Calculated properties

compound  case  functional  remark  result
amorphous InGaZnO4 (cooled at 270 K/ps)  In atom (bonded to 4 O; to 5 O without the defect; 2.51 Å from the defect) at an O vacancy (charge 0; the missing O was bonded to 1 In, 2 Ga and 1 Zn; nearest metals Ga at 1.5 Å, Zn at 1.7 Å, Ga at 2.4 Å, In at 2.5 Å and In at 3.5 Å)  r²SCAN  such values missed their lab check, which had only other elements; a learned potential made the glass  C_Q(¹¹⁵In) 175 MHz; asymmetry parameter η of the electric field gradient tensor 0.75
amorphous In-Zn mixed oxide with a molar In-to-Zn ratio of 5:1  In atom (bonded to 5 O; to 4 O without the defect; 3.18 Å from the defect) at interstitial H (charge -1; as H on metal; nearest metals In at 1.9 Å, In at 2.3 Å, Zn at 2.6 Å, Zn at 2.9 Å and In at 3.2 Å)  HSE06 on r²SCAN geometries  such values missed their lab check, which had only other elements; a learned potential made the glass; usually not the lowest form at this charge  C_Q(¹¹⁵In) 124 MHz
amorphous In2O3 (a-In2O3)  In atom (neighbours O at 2.13, 2.15, 2.18, 2.18 and 2.36 Å; H at 1.94 Å; nearest metal In at 3.28 Å; 1.94 Å from the defect) at an O vacancy holding one H (charge +1; as H on metal; the missing O was bonded to 4 In; nearest metals In at 2.0 Å, In at 2.1 Å, In at 2.4 Å, In at 2.4 Å and In at 3.7 Å)  r²SCAN  such values missed their lab check, which had only other elements; a learned potential made the glass  C_Q(¹¹⁵In) -125 MHz; asymmetry parameter η of the electric field gradient tensor 0.47
amorphous In-Ga-Zn oxide (In:Ga:Zn = 2:1:1)  In atom (bonded to 5 O at 2.09 to 2.23 Å), defect-free, quenched sample 7  LAK on r²SCAN geometries  such values missed their lab check, which had only other elements; a learned potential made the glass  C_Q(¹¹⁵In) 176 MHz
amorphous In-Ga-Zn oxide (In:Ga:Zn = 4:2:3)  In atom (with a share of the trapped electrons; neighbours O at 2.13, 2.23, 2.26, 2.26 and 2.31 Å; nearest metal In at 2.75 Å; 2.09 Å from the defect) at an O vacancy holding one H (charge -1; as H on metal; the missing O was bonded to 3 In; nearest metals In at 1.4 Å, In at 2.1 Å, In at 2.3 Å, Zn at 2.9 Å and Zn at 3.3 Å)  LAK on r²SCAN geometries  such values missed their lab check, which had only other elements; a learned potential made the glass; it may ionize in a larger cell; metals trap two of the electrons, and in HSE06 such forms are almost never as stable as charge +1  C_Q(¹¹⁵In) 189 MHz; asymmetry parameter η of the electric field gradient tensor 0.43
amorphous In-Ga oxide (In:Ga = 3:1)  In atom (bonded to 5 O; 3.67 Å from the defect) at an O vacancy (charge +2; the missing O was bonded to 4 In; nearest metals In at 2.0 Å, In at 2.2 Å, In at 2.3 Å, In at 3.0 Å and Ga at 3.2 Å)  r²SCAN  such values missed their lab check, which had only other elements; a learned potential made the glass  C_Q(¹¹⁵In) -180 MHz; asymmetry parameter η of the electric field gradient tensor 0.54
amorphous In-Ga mixed oxide with a molar In-to-Ga ratio of 2:1  In atom (bonded to 6 O and 1 H; to 6 O without the defect; 2.30 Å from the defect) at an O vacancy holding two H (charge 0; as two H on metals; the missing O was bonded to 4 In; nearest metals In at 2.1 Å, In at 2.2 Å, In at 2.6 Å, In at 2.6 Å and In at 3.5 Å)  HSE06 on r²SCAN geometries  such values missed their lab check, which had only other elements; a learned potential made the glass  C_Q(¹¹⁵In) -280 MHz